DFT results

r²SCAN+rVV10 run on bare cubic TaN(100), distorted, reaction Ru(EtCp)(dmpd) → C14H19Ru* + H* (by C-H scission, with the H going to the surface's N; Ru(EtCp)(dmpd) = (2,4-dimethylpentadienyl)(ethylcyclopentadienyl)ruthenium), 1.54 nm² of surface per supercell (remark: a structure isn't fully relaxed; the ideal slab's distortion is peculiar to this cell) finished: Bader charge of the reacting Ta atom at the transition state = 2.30 e, Bader charge of the reacting N atom at the transition state = -1.66 e, Bader charge of the reacting C atom at the transition state = -0.64 e, Bader charge of the reacting H atom at the transition state = 0.34 e
r²SCAN+rVV10 run on a-Ta2O5 slab with 4.7 surface OH per nm², reaction [C4H9S]* + MoCl5 → Cl* + [C4H9S]MoCl4 at a full inhibitor layer of butanethiol (bound by BuSH + OH* → C4H9S* + H2O; 3.1 per nm²), less one molecule per cell,, 1.27 nm² of surface per supercell (remark: one patch of a glass that a learned potential made; the slab has a lower form) finished: Bader charge of the reacting Ta atom at the transition state = 2.90 e, Bader charge of the reacting S atom at the transition state = -0.42 e, Bader charge of the reacting Mo atom at the transition state = 1.95 e, Bader charge of the reacting Cl atom at the transition state = -0.62 e